Computed values

With r²SCAN, we obtain for the (001) face of tetragonal Ti$_4$N$_5$ in #87 (remark: on (001), N next to Ti, H to N and Ti) an E$_a$(NH$_3$* dissociation, r2SCAN) of 0.75 eV and a r2SCAN transition-state energy for NH$_3$ dissociation of -0.1 eV.
Calculations on the (01-18) face of rhombohedral CaHfZr$_2$C$_2$N$_2$ in #160 with r²SCAN (remark: on the first side of (01−18), nearest to Ca and N) yield an E$_a$(NH$_3$* dissociation, r2SCAN) of 0.49 eV, a r2SCAN transition-state energy for NH$_3$ dissociation of -0.27 eV and an adsorption energy ΔE$_{ads}$ of NH$_3$ dissociated into neighboring fragments, calculated with r2SCAN of -0.92 eV.
Calculations on the (101) face of tetragonal ordered Ba$_2$Ge$_{0.5}$Si$_{0.5}$ in #123 with r²SCAN (remark: on (101), N next to Ba, H to Ba and Si) yield an E$_a$(NH$_3$* dissociation, r2SCAN) of 0.56 eV and a r2SCAN transition-state energy for NH$_3$ dissociation of -0.01 eV.
With r²SCAN, we obtain for the (010) surface of Fe3Al3Si2 in P1 (remark: on the Al side of (010), N next to Al and Fe, H to Fe) an E$_a$(NH$_3$* dissociation, r2SCAN) of 1.01 eV, an adsorption energy ΔE$_{ads}$ of NH$_3$ dissociated into neighboring fragments, calculated with r2SCAN of -1.27 eV and a r2SCAN transition-state energy for NH$_3$ dissociation of -0.03 eV.
Calculations on the (011) face of orthorhombic Nb$_2$Mn$_4$Si$_5$ in #72 with r²SCAN (remark: on (011), next to Nb) yield an E$_a$(NH$_3$* dissociation, r2SCAN) of 1.03 eV and a r2SCAN transition-state energy for NH$_3$ dissociation of -0.34 eV.
Calculations on the (021) face of orthorhombic ThGeO in #63 with r²SCAN (remark: on (021), N next to Th, H to Ge and Th) yield an E$_a$(NH$_3$* dissociation, r2SCAN) of 0.99 eV, a r2SCAN transition-state energy for NH$_3$ dissociation of -0.06 eV and an adsorption energy ΔE$_{ads}$ of NH$_3$ dissociated into neighboring fragments, calculated with r2SCAN of -0.52 eV.
Calculations on the (121) surface of Y4GaTe3 in P2/c with r²SCAN (remark: on (121), N next to Y, H to Ga and Y) yield an E$_a$(NH$_3$* dissociation, r2SCAN) of 0.94 eV, a r2SCAN transition-state energy for NH$_3$ dissociation of -0.15 eV and an adsorption energy ΔE$_{ads}$ of NH$_3$ dissociated into neighboring fragments, calculated with r2SCAN of -1.15 eV.
Calculations on the (210) face of orthorhombic ThAs$_2$ in #62 with r²SCAN (remark: on (210), N next to Th, H to As and Th) yield an E$_a$(NH$_3$* dissociation, r2SCAN) of 0.89 eV and a r2SCAN transition-state energy for NH$_3$ dissociation of -0.21 eV.
With r²SCAN, we obtain for the (010) face of orthorhombic Ba$_3$ZnO in #63 (remark: on (010), N next to Ba, H to Ba and O) an E$_a$(NH$_3$* dissociation, r2SCAN) of 0.48 eV and a r2SCAN transition-state energy for NH$_3$ dissociation of -0.03 eV.
With r²SCAN, we obtain for the (001) surface of Ca2CuO3 in Immm (remark: on (001), nearest to O) an E$_a$(NH$_3$* dissociation, r2SCAN) of 0.48 eV and a r2SCAN transition-state energy for NH$_3$ dissociation of -0.11 eV.
With r²SCAN, we obtain for the (010) surface of Th4Ge3Bi in Cmcm (remark: on (010), N next to Th, H to Bi and Th) an E$_a$(NH$_3$* dissociation, r2SCAN) of 2.02 eV, an energy barrier for dissociating gaseous NH$_3$ on the surface (r²SCAN) of 1.16 eV and a r2SCAN transition-state energy for NH$_3$ dissociation of 1.16 eV.
Calculations on the (010) surface of CaCoSi2 in Pbcm with r²SCAN (remark: on (010), N next to Ca, H to Ca and Si) yield an E$_a$(NH$_3$* dissociation, r2SCAN) of 0.81 eV, an energy barrier for dissociating gaseous NH$_3$ on the surface (r²SCAN) of 0.05 eV, an adsorption energy ΔE$_{ads}$ of NH$_3$ dissociated into neighboring fragments, calculated with r2SCAN of -1.03 eV and a r2SCAN transition-state energy for NH$_3$ dissociation of 0.05 eV.